Calculated properties

| Compound | System | Functional | Remark | Transition level above valence band of amorphous InGaZnO4 (+1/0) [eV] |
|---|---|---|---|---|
| substitutional Ga on an Si site near the amorphous SiO2/amorphous InGaZnO4 interface | z = 0.1 Å into a-SiO2 (z = 0 at interface 1), bonding neighbors: 4 O | TASK | one site in one model; one charge is only metastable; involves a charge at which the stack's own anions bond to each other; not converged with the cell's size; the same calculation in HSE06 missed its lab check | -0.91 |